| crystal | symmetry | system | theory | remark | result |
|---|---|---|---|---|---|
| Ca3TiCAs2 | P-6m2 | - | PBE | - | computed E_gap 0.0 eV |
| AlAs₃In₂ | I-4m2 | - | LDA | - | cell volume per atom 26 Å3/atom |
| SeTeZn₂ | R3m | +2% [0001] uniaxial strain | CHGNet 0.3.0 (machine-learned potential) | without LO-TO splitting | highest optical phonon frequency at Γ 177 cm⁻¹ |
| SrScIr4 | F-43m | - | PBEsol | - | cell volume per atom 18 Å3/atom |